At the PBEsol+D3 level, AgSbS2 (space group P4mm) shows a ΔE_f of -0.25 eV atom⁻¹. Experimentally, AgSbS2 (phase not stated) has a formation enthalpy of -103 kJ/mol (298 K, EMF).
At the MACE-MPA-0 (machine-learned potential) level, cubic Na6PO5Br (space group F-43m) shows a ΔE_f of -1.99 eV atom⁻¹.
According to PBEsol, rhombohedral Nb3Ru3Ga2 (space group R3m) has a ΔE_f of -0.31 eV atom⁻¹.
At the mBEEF level, orthorhombic Sc5Ga3N8 (space group C222) (remark: doubtful: it includes the strain energy of another functional's geometry) shows a ΔE_f of -1.29 eV atom⁻¹.
At the HSE06 level, monoclinic Pb2SiS4 (space group P21/m) shows a ΔE_f of -0.66 eV atom⁻¹.
At the PET-MAD-S 1.6 (machine-learned potential) level, Ba2TiSTe2Se (space group Immm) shows a ΔE_f of -1.87 eV atom⁻¹.
According to PBEsol, orthorhombic PbCa3S4 (space group Cmmm) has a ΔE_f of -1.79 eV atom⁻¹.
At the r²SCAN level, monoclinic Zn2Si2P3As (space group C2) shows a ΔE_f of -0.37 eV atom⁻¹.
According to PBEsol, cubic Pd3Sn (space group Fm-3m) has a ΔE_f of -0.48 eV atom⁻¹.
At the AM05 level, monoclinic LaY5Bi6 (space group C2/m) (remark: doubtful: it includes the strain energy of another functional's geometry) shows a ΔE_f of -0.95 eV atom⁻¹.
According to PBEsol, monoclinic TlCuCdS2 (space group P2/c) has a ΔE_f of -0.34 eV atom⁻¹.
At the PBEsol level, orthorhombic Cu4AgGa (space group Cmmm) shows a ΔE_f of 0.00 eV atom⁻¹.
At the r²SCAN level, tetragonal MgLa2Zn3 (space group P4/mmm) shows a ΔE_f of -0.23 eV atom⁻¹.
At the SevenNet-l3i5 (machine-learned potential) level, orthorhombic Fe2NiAl2B2 (space group Cmmm) shows a ΔE_f of -0.53 eV atom⁻¹.
At the r²SCAN level, tetragonal Fe8Li3ZnGe4 (space group I4/mmm) (remark: doubtful: it relaxed to a cell whose proportions differ from the given one's by over 8%) shows a ΔE_f of 0.17 eV atom⁻¹.
According to PET-MAD-S 1.6 (machine-learned potential), Sn5S2Se3 (space group I4/mmm) has a ΔE_f of -0.41 eV atom⁻¹.
According to r²SCAN, YAl5As5Se (space group P1) has a ΔE_f of -0.56 eV atom⁻¹.
According to PBEsol, MnCo2In3 (space group P4/mmm) has a ΔE_f of 0.15 eV atom⁻¹.
At the SevenNet-l3i5 (machine-learned potential) level, rhombohedral Ga5B2N5P2 (space group R3m) (remark: doubtful: it includes the strain energy of another functional's geometry) shows a ΔE_f of 0.10 eV atom⁻¹.
At the PBEsol level, rhombohedral VSiC2 (space group R3m) shows a ΔE_f of 0.09 eV atom⁻¹.
At the HSE06 level, trigonal Ti4SnSe6Te4 (space group P3m1) (remark: doubtful: it includes the strain energy of another functional's geometry) shows a ΔE_f of -0.91 eV atom⁻¹.
At the PBEsol level, orthorhombic Ti2W5 (space group Fmmm) shows a ΔE_f of -0.03 eV atom⁻¹.
At the RPA@r2SCAN level, rhombohedral Pb2SBr2 (space group R-3m) shows a ΔE_f of -0.93 eV atom⁻¹.
At the OFR2 level, InAl2AsSb2 (space group Cm) (remark: doubtful: it includes the strain energy of another functional's geometry) shows a ΔE_f of -0.27 eV atom⁻¹.